Within LDA, ZnCs₄As₂ (#166) is found to have a harmonic mean of the directional hole effective masses of 0.908 m₀, a Hill shear modulus of 6.43 GPa, an isotropic Young's modulus in the Voigt–Reuss–Hill (VRH) scheme of 17.11 GPa, a single-crystal elastic constant C11 of 26.63 GPa, a single-crystal elastic constant C12 of 12.90 GPa and a single-crystal elastic constant C13 of 9.24 GPa.

Al₂Ga₂N₃P (#35) was studied in r2SCAN (remark: doubtful), where its harmonic mean of the directional hole effective masses equals 0.542 m₀.

Within BEEF-vdW, MgPb₃S₄ (#166) is found to have a harmonic mean of the directional hole effective masses of 0.231 m₀.

RbFr₂H₃ (#139) was studied in WC, where its harmonic mean of the directional hole effective masses equals 0.625 m₀.

SnPb5O8 (P-1) was studied in rVV10 (remark: doubtful), where its harmonic mean of the directional hole effective masses equals 2.565 m₀.

LiNaSeO₄ (#216) was studied in PBEsol (remark: doubtful), where its harmonic mean of the directional hole effective masses equals 2.289 m₀.

InGa3Te4I4 (P1) was studied in r2SCAN+D3(BJ), where its harmonic mean of the directional hole effective masses equals 0.446 m₀, its Hill shear modulus equals 8.10 GPa, its isotropic Young's modulus in the Voigt–Reuss–Hill (VRH) scheme equals 20.39 GPa, its ω_max(Γ) of the simulation cell equals 251.6 cm⁻¹, its formation energy referenced to the C2/m phases of InTeI and GaTeI equals 4.478 meV atom⁻¹ and its ν (Hill average) equals 0.258.

Within HLE17, Al₄ScP₅ (#82) is found to have a harmonic mean of the directional hole effective masses of 0.967 m₀.

Within mTASK, BiBa₂KO (#123) is found to have a harmonic mean of the directional hole effective masses of 0.301 m₀.

BaLi₂GeSe₂S₂ (#42) was studied in PBEsol, where its harmonic mean of the directional hole effective masses equals 0.795 m₀, its Hill shear modulus equals 19.86 GPa, its isotropic Young's modulus in the Voigt–Reuss–Hill (VRH) scheme equals 50.89 GPa, its ν (Hill average) equals 0.281 and its polycrystalline longitudinal sound velocity equals 4.052 km/s.

InGaAlAs3 (Cc) was studied in LDA, where its harmonic mean of the directional hole effective masses equals 0.108 m₀.

Ba6MgZnSe8 (R32) was studied in r2SCAN+rVV10, where its harmonic mean of the directional hole effective masses equals 0.612 m₀.